Within rev-vdW-DF2, a neutral Te vacancy (site 6 of 6) in Mo4SSeTe6 (space group P3m1) (36-atom cell) is found to have a computed HOMO-LUMO energy gap ΔE<sub>HL</sub> of 0.000 eV.
Within DFT-PBE, the Ge<sub>Ga</sub> defect (site 2 of 5) in trigonal As6 Ga5 In1 (space group P3m1) (1 out of 20) is found to have a computed HOMO-LUMO energy gap ΔE<sub>HL</sub> of 0.000 eV.
trigonal As1 In2 Sb1 (space group P3m1) was studied in HSEsol, where its computed HOMO-LUMO energy gap ΔE<sub>HL</sub> equals 0.189 eV.
The v<sub>W</sub><sup>×</sup> defect (site 3 of 3) in orthorhombic Mo1 S8 W3 (space group Pmm2) (supercell size: 24 atoms) was studied in DFT (LDA), where its computed HOMO-LUMO energy gap ΔE<sub>HL</sub> equals 0.000 eV.
Within DFT-PBEsol, the Sn<sub>Ge</sub> defect (site 4 of 5) in rhombohedral Ge5 Si9 (space group R3m) (1 out of 15) is found to have a computed HOMO-LUMO energy gap ΔE<sub>HL</sub> of 0.134 eV.
trigonal Mn1 S2 Zn1 (space group P3m1) was studied in DFT (LDA) (remark: not the ground state), where its computed HOMO-LUMO energy gap ΔE<sub>HL</sub> equals 0.113 eV.
Within revTPSS, BiSb (space group P21/m) is found to have a computed HOMO-LUMO energy gap ΔE<sub>HL</sub> of 0.000 eV.
Within HSE06@PBE, Be4TeO7 (space group F-43m) is found to have a computed HOMO-LUMO energy gap ΔE<sub>HL</sub> of 3.050 eV.
trigonal Bi1 Sb1 Te2 (space group P3m1) was studied in PBE+D3, where its computed HOMO-LUMO energy gap ΔE<sub>HL</sub> equals 0.046 eV.
Within HSEsol, a neutral Ga vacancy in GaAlBAs3 (space group P3m1) (24-atom cell) (remark: doubtful: the moment doesn't fit the electron count, so bands are partly filled on this k-mesh) is found to have a computed HOMO-LUMO energy gap ΔE<sub>HL</sub> of 0.000 eV, a total spin moment per cell of 1.499 μB and a maximum spin magnetic moment on a single atom of 0.357 μB.
InGe14Si3 (space group P3) (far pair) was studied in DFT (r2SCAN), where its computed HOMO-LUMO energy gap ΔE<sub>HL</sub> equals 0.000 eV.
Ca2AsH (space group P4/mmm) was studied in DFT (LDA), where its computed HOMO-LUMO energy gap ΔE<sub>HL</sub> equals 0.000 eV.